First-principles data

In the lab, CuV2S4 (spinel, Fd-3m) shows a band gap of 0 eV (a metal, no gap). DFT (PBEsol) predicts that cubic CuV2S4 in F-43m has a calculated band gap of 0.00 eV. r2SCANh gives monoclinic Tl6Mg5PdO16 in P2/m a calculated band gap of 1.60 eV. hybrid DFT (HSE06) predicts that trigonal BeTiN2 in P3m1 has a calculated band gap of 2.24 eV. DFT (r2SCAN) gives cubic Co2NbSi in Fm-3m a calculated band gap of 0.00 eV. DFT (r2SCAN) gives monoclinic SrCu4O3 in C2/m a calculated band gap of 1.66 eV. r2SCAN+U gives orthorhombic CoSc2ZrO6 in Pna21 a calculated band gap of 3.37 eV. r2SCAN+rVV10 gives BiCuVO6 in P-31m a calculated band gap of 0.00 eV. r2SCAN+rVV10 gives tetragonal Na2BaSnTe4 in I-42m a calculated band gap of 1.18 eV.